Formula, Space group, Case, Theory, Remark, Result
β-silicon nitride, -, "Si_N–Al_Si center, at the N site with 3 Si neighbors (average distance 1.74 Å), spin moment 1 μB in the -1 charge state and 0 μB in the -2 charge state", DD-r2SCAN, one charge is never the lowest (negative U); the pair isn't bound at some charges; such values missed their lab check, "lattice relaxation energy in charge state -1, starting from the relaxed structure of charge state -2 1.03 eV; Huang–Rhys factor on the q = -1 potential energy surface, starting from the q = -2 structure 24; effective phonon frequency ħΩ for charge state -1 in the -1/-2 configuration coordinate diagram 37 meV; lattice relaxation energy in charge state -2, starting from the relaxed structure of charge state -1 1.02 eV; Huang–Rhys factor on the q = -2 potential energy surface, starting from the q = -1 structure 23; effective phonon frequency ħΩ for charge state -2 in the -1/-2 configuration coordinate diagram 39 meV"
alpha-cristobalite SiO₂ (101) surface carrying 4.9 × 10¹⁴ single silanols/cm², -, "band of the bend of OH bonded to Hf and Si (one mode per cell) at the reacting site after the step O-HfCl3* + MeOH → O-HfCl2(OMe)* + HCl (earlier: HfCl4 binds at O-H and loses Cl as HCl), supercell cross-section 1.6 nm²", r2SCAN+rVV10, the product may have lower forms, share of the assigned vibration in the band 69 %
amorphous In-Zn mixed oxide with a molar In-to-Zn ratio of 1:3, -, "In atom (with a share of the trapped electrons; neighbours O at 2.03, 2.17 and 2.18 Å; nearest metal Zn at 2.51 Å; 3.35 Å from the defect) at interstitial H (charge -1; as a hydroxyl; nearest metals Zn at 2.5 Å, Zn at 2.6 Å, Zn at 2.7 Å, Zn at 2.7 Å and In at 2.9 Å)", HSE06 ΔSCF on r2SCAN geometries, "not checked against measurements; a learned potential made the glass; it may ionize in a larger cell; metals trap two of the electrons, and in HSE06 such forms are almost never as stable as charge +1; includes a lasting rearrangement of the glass; without the cell's charged background, about 0.2 eV higher per unit of positive charge", indium 3d core-level binding energy minus its mean value in the film without defects -0.52 eV
amorphous In-Ga-Zn oxide (In:Ga:Zn = 4:1:1), -, "In atom (with a share of the trapped electrons; neighbours O at 2.12 and 2.16 Å; H at 1.82 Å; nearest metal In at 2.86 Å; 1.44 Å from the defect) at an O vacancy holding one H (charge -1; as H on metal; the missing O was bonded to 3 In; nearest metals In at 1.4 Å, In at 2.2 Å, In at 2.6 Å, In at 3.6 Å and Ga at 3.8 Å)", r2SCAN ΔSCF, "not checked against measurements; a learned potential made the glass; metals trap two of the electrons, and in HSE06 such forms are almost never as stable as charge +1; includes a lasting rearrangement of the glass; without the cell's charged background, about 0.2 eV higher per unit of positive charge", indium 3d core-level binding energy minus its mean value in the film without defects 0.13 eV
a-Si:H with 10 at.% H (H₁₂Si₁₀₈ model), -, "reaction Si-H + NH3 → Si-NH2 + H2 of one molecule with one Si-H bond, for a typical Si–H bond of 1.5 Å, d(Si–H) = 1.50 Å and d(Si–Si) = 2.35, 2.36, 2.36 Å at the attacked Si, departing H coordinated to 1 Si", r2SCAN on r2SCAN+rVV10 geometries, "barely checked against measurements; a learned potential made the glass; probably about 0.2 eV too low, to judge by coupled cluster on molecules; the highest of 2 saddles", activation barrier ΔE‡ referenced to the molecule's most stable precursor state at the bond 0.37 eV
tungsten trioxide (WO₃), P2₁/c, "Arᵢ, each chemical potential set to the energy per atom of the pure element", rev-vdW-DF2 with HSE06 band edges, a lower state may be missing; not checked against measurements, defect formation energy at mid-gap 2.37 eV; equilibrium charge state for a mid-gap Fermi level 0.00 e
α-Ga2O3 (R-3c) with Cl on 2.08% of the O sites (1.3×10²¹ cm⁻³), -, "periodic array of neutral dopants, at the undoped r2SCAN lattice, no spin-orbit coupling", TASK on r2SCAN geometries, the same calculation in HSE06 missed its lab check, calculated Δ(E_C − E_V) on doping for the host-like band edges 0.003 eV
amorphous phase of In-Ga-Zn-O with 1:2:1 cation stoichiometry, -, "O atom (bonded to 2 Ga and 1 Zn at 1.82 to 1.93 Å) (the higher in coupling of 2 such), quenched sample no. 7, free of defects", HSE06 on r2SCAN geometries, such values missed their lab check; a learned potential made the glass, oxygen-17 quadrupolar coupling C_Q 5.61 MHz
Al(N(CH3)2)2(Me-amd) adsorbed on Al/Cu-terminated θ-CuAl2(101), -, "Me-amd: N,N'-dimethylacetamidinate", rev-vdW-DF2, this method missed its lab check on binding energies, harmonic Gibbs free energy of adsorption at 10 Pa and 200 °C -0.36 eV; harmonic Gibbs free energy of adsorption at 10 Pa and 300 °C 0.01 eV; harmonic Gibbs free energy of adsorption at 10 Pa and 400 °C 0.38 eV
vapor-phase conversion of NiCl₂ and Al(C₂H₅)₃ into Ni(C₂H₅)Cl and Al(C₂H₅)₂Cl by exchange of ligands, -, -, ωB97M-V//ωB97X-D3(BJ), not checked against measurements, relative enthalpy ΔH of the singlet TS in step 2 of 2 at 298 K (separated reactants as zero) -89.3 kJ mol⁻¹
ordered Mg₀.₂₅Zn₀.₇₅Se, P4̄3m, "Ca_Zn, alloy with an ordered atomic arrangement", HSE06, -, d_NN(Ca–Se) at q = 0 2.73 Å; magnitude of the Ca displacement from its lattice site for defect charge 0 0.03 Å
SiI₃OCH₃* dissociation into CH₃O* + SiI₃* on the silicon-terminated (210) surface of HfSi (b < c < a setting), -, -, optB88-vdW//rev-vdW-DF2, "the same calculation in rev-vdW-DF2 missed its lab check; an adsorbate has partly split; the path may rise further; it probably has a faster way to split; only an estimate, as no saddle converged", E_a from the adsorbed reactant 0.23 eV
N3≡Si• + SH near the polar-face Si₃N₄/GaN interface, -, "Si₃N₄/GaN interface #2 (N-polar, (0001̄)), 1.0 Å on the amorphous Si₃N₄ side", r2SCAN, "one site in one model; the site was built around H, so may be tight; a lower structure may be missing; the passivant also bonds to other atoms; a nearby site is lower; a lower state of another sort isn't counted; not checked against measurements", "binding energy (positive if bound) relative to a free SH radical, charge 0 before and after 2.80 eV; binding energy relative to the gas-phase SH radical (positive when bound), Fermi energy at the CBM of GaN 2.80 eV"
homogeneous gas-phase protolytic reaction between Ni(CH₂CHCH₂)₂ and HBr producing Ni(CH₂CHCH₂)Br and CH₃CHCH₂, -, -, r2SCAN-D4//ωB97X-D3(BJ), the same calculation in ωB97M-V missed its lab check on transition metals' reaction enthalpies, H(products) − H(reactants) at 298 K -23.8 kJ mol⁻¹
B/Gd co-substituted wurtzite AlN with cation-site fractions of 4.17% B and 4.17% Gd, -, "zero pressure, single Al₄₄B₂Gd₂N₄₈ SQS realization, uniform (no nucleation or domain walls) switching through the layered hexagonal structure", LDA, -, P_sp (half the switching charge along c) 135.3 μC/cm2
InGaZnO₄ in the amorphous phase, -, "O atom (bonded to 3 In and 1 Zn; 2.85 Å from the defect) at an O vacancy with one H 2.4 Å away (charge -1; as H on metal; the missing O was bonded to 3 In and 1 Ga; the metals nearest to the vacant site are Ga at 1.4 Å, In at 1.9 Å, In at 2.1 Å, In at 2.5 Å and Ga at 3.4 Å)", LAK on r2SCAN geometries, "such values missed their lab check; a learned potential made the glass; it may ionize in a larger cell; metals trap two of the electrons, and in HSE06 such forms are almost never as stable as charge +1", oxygen-17 quadrupolar coupling C_Q 3.31 MHz